DFT results

Formula  Space group  System  Method  Remark  Result
reaction Ru(PhEt)(chd)* + O* → Ru(cyclo[C(CHCH3)CHCHCHCHCH])(chd)* + OH* on Ru(0001) precovered with 5.0 O per nm²  -  1.59 nm² cell, PhEt: ethylbenzene, chd: 1,3-cyclohexadiene  r2SCAN+rVV10//rev-vdW-DF2  the same calculation in rev-vdW-DF2 missed its lab check on clean surfaces' barriers  E_act vs. separately adsorbed reactants 1.59 eV
Gd–Sc co-doped polar o-phase Hf₀.₅Zr₀.₅O₂ (Pca2_1) with Gd on 3.12% and Sc on 3.12% of cation sites, compensated by vacancies on 1.56% of O sites  -  no applied stress, random alloy modelled by one Hf₁₅Zr₁₅GdScO₆₃ SQS, single-domain, axis convention: 1 the longest axis, 3 parallel to P on the fluorite-referenced branch  r²SCAN  not checked against measurements  piezoelectric modulus d33 -1.7 pm/V; piezoelectric modulus d31 -2.7 pm/V; piezoelectric modulus d32 -2.7 pm/V; piezoelectric modulus d15 -2.7 pm/V; piezoelectric modulus d24 7.4 pm/V; d33,f of a substrate-clamped film along the c axis -3.32 pm/V
In-Ga-Zn oxide (amorphous, 10:1:1 metal atomic ratio)  -  O atom (bonded to 3 In and 1 Ga; 3.24 Å from the defect) at interstitial H (charge -1; as H on metal; nearest metals In at 2.0 Å, In at 2.0 Å, In at 2.5 Å, In at 3.0 Å and Zn at 3.1 Å)  HSE06 on r2SCAN geometries  such values missed their lab check; a learned potential made the glass; usually not the lowest form at this charge  ¹⁷O quadrupole coupling C_Q (eQV_zz/h) 2.22 MHz
the gas-phase dissociative ionization e⁻ + SiF2I2 → SiFI2 + F⁺ + 2 e⁻  -  -  B2GP-PLYP-D3(BJ)//ωB97X-D3(BJ)  not checked against measurements  thermodynamic threshold (T = 0 K) 23.73 eV
alpha-Al₂O₃  -  Zn interstitial, q = +2, without phonon-carrier scattering, orientational average  HSE06 (partly with r2SCAN force constants) + T-matrix and Boltzmann transport  the same calculation in r2SCAN missed its lab check on dopants that give free carriers; the defect's scattering is probably a little low  defect concentration nd that lowers κL by 10% at 300 K 2.7e+19 cm⁻³; defect concentration nd that lowers κL by 50% at 300 K 4.4e+20 cm⁻³
gas-phase association complex of MoO₂Br₂ and cyclo-(OSiH₂OSiH₂) preceding formation of MoO₂(OSiH₂OSiH₂Br)Br  -  singlet; second reactant: a molecular model of a siloxane ring of two Si; surface modeled: silica  r2SCAN-D4//ωB97X-D3(BJ)  not checked against measurements  ΔH(298 K) relative to separated reactants -42.7 kJ/mol
H-covered Si(001)-(2×1) with one As atom as the other half of the first atom's dimer  -  reaction H* + H* → H2(g) (recombinative desorption) at neighbouring atoms of two dimers in one row (Si-H and Si-H), As without H, 2.36 nm² supercell  transition-state theory on HSE06-D3(BJ)//r2SCAN+rVV10  r2SCAN+rVV10 missed its lab check on barriers  log10[k(400 °C)/s⁻¹] -3.0; log10[k(600 °C)/s⁻¹] 1.0; log10[k(800 °C)/s⁻¹] 3.5; log10[k(1000 °C)/s⁻¹] 5.2
amorphous InGaZnO₄ generated with a cooling rate of 270 K/ps  -  In atom (bonded to 6 O; 3.94 Å from the defect) at an O vacancy (charge +2; the missing O was bonded to 1 In, 1 Ga and 1 Zn; nearest metals Zn at 2.0 Å, In at 2.3 Å, Ga at 2.5 Å, Zn at 3.1 Å and In at 3.3 Å)  HSE06 on r2SCAN geometries  such values missed their lab check, which had only other elements; a learned potential made the glass  ¹¹⁵In C_Q 159 MHz
BN  F4̄3m, cubic  shifted (110) antiphase boundary, translated along the interface relative to the ideal geometry  PBEsol on r2SCAN geometries  not checked against measurements  fault energy per unit area 2970 mJ/m²
a-Si₃N₄ with 4.3 NH₂/nm² and 4.3 NH/nm²  -  SnCl4 adsorbed, supercell area 1.16 nm², p_gas = 10 Pa  transition-state theory on r2SCAN+rVV10  not checked against measurements; one patch of a glass that a learned potential made; the slab has a lower form  log10 of the equilibrium fractional coverage by the intact molecule at 250 °C, ignoring reactions -0.1
clean GaN (101̄0) facet  -  reaction GaCH3(g) → GaCH3* (adsorption of a growth species), 1.32 nm² slab cell  ωB97M-V//r2SCAN+rVV10  not checked against measurements  E_ads (negative for exothermic adsorption) -2.41 eV
In-Ga-Zn oxide (amorphous, 2:1:2 metal atomic ratio)  -  Zn atom (neighbours O at 1.95, 1.99, 2.00 and 2.05 Å; H at 1.69 Å; nearest metal Zn at 2.96 Å; 1.69 Å from the defect) at interstitial H (charge 0; as H on metal; nearest metals Zn at 1.7 Å, In at 2.0 Å, Zn at 3.1 Å, In at 3.2 Å and Ga at 3.3 Å)  r²SCAN  a learned potential made the glass; the structure isn't a minimum in HSE06; the isotropic part lacks core polarization; this form is never the stable one in HSE06  A_iso(⁶⁷Zn) -53.9 MHz; ⁶⁷Zn hyperfine principal value (smallest in magnitude) -33.7 MHz; intermediate-magnitude principal component of the zinc-67 hyperfine interaction -53.3 MHz; ⁶⁷Zn HFC tensor principal value of greatest magnitude -74.8 MHz
amorphous Al2SiO5  -  reaction Si-O + HF → Si-F + H-O of one molecule with one Si-O bond, at one 1.64 Å bond picked as typical, with the attacked Si bonded to 4 O, and the leaving O to 1 Si and 1 Al at an angle of 129° to the bond  r2SCAN on r2SCAN+rVV10 geometries  the same calculation in r2SCAN+rVV10 missed its lab check on reaction energies; a learned potential made the glass; the search is unsure in glasses with a metal; the molecule splits at another bond first  ΔEr with respect to the isolated gas molecule and the empty glass host (exothermic if < 0) 0.28 eV
monoclinic HfO₂  P2₁/c, monoclinic  Ru interstitial  DD-RSH-CAM  a lower state may be missing; less sure for a partly filled d or f shell; this method missed its lab check  (+/0) CTL above the VBM 4.71 eV; (+/0) CTL below the CBM 2.07 eV; (0/2-) CTL above the VBM 5.78 eV; (0/2-) CTL below the CBM 1.00 eV
Si  -  Cl interstitial, total spin moment of 0 μB in the +1 charge state and 1 μB in the 0 charge state  DD-r2SCAN  -  mass-weighted displacement ΔQ between charge states +1 and 0 1.23 amu^½ Å; largest single-atom relaxation between charge states +1 and 0 0.17 Å
solid In(acac)(Me)2  -  molecular crystal, space group P-1, 2 formula units per primitive cell  r2SCAN-D4//rev-vdW-DF2  the same calculation in rev-vdW-DF2 missed its lab check on differences between like compounds; melting and decomposition are ignored; this method overstates metal-organics' vapor pressures, on average over tenfold  vapour pressure at 0 °C expressed as log₁₀(p/Pa) -0.8; vapour pressure at 25 °C expressed as log₁₀(p/Pa) 0.7; vapour pressure at 50 °C expressed as log₁₀(p/Pa) 1.9; vapour pressure at 100 °C expressed as log₁₀(p/Pa) 3.8; T_sub at a vapor pressure of 1 Torr 328 K